{"compound": "germanium monoarsenide (GeAs)", "space_group": "R-3m", "system": "(0001) slab, slab: large", "method": "RPBE", "ΔE_ads(COOH) at the RPBE level [eV]": 0.12, "ΔE_ads(HCOO) at the RPBE level [eV]": -0.03, "E_ads(COOH) − E_ads(HCOO) (RPBE) [eV]": 0.14}
{"compound": "Au4BeCu", "space_group": "P4/mmm", "system": "(001) slab", "method": "RPBE", "ΔE_ads(COOH) at the RPBE level [eV]": 0.32, "ΔE_ads(HCOO) at the RPBE level [eV]": 0.17, "E_ads(COOH) − E_ads(HCOO) (RPBE) [eV]": 0.15}
{"compound": "delafossite silver nickel oxide", "space_group": "R-3m", "system": "(01-12) slab", "method": "RPBE", "remark": "relaxed again to a volume 9% larger than its try's", "ΔE_ads(COOH) at the RPBE level [eV]": -0.97}
{"compound": "AgO2Pd", "space_group": "Pmmm", "system": "(101) slab", "method": "RPBE", "ΔE_ads(COOH) at the RPBE level [eV]": -1.18}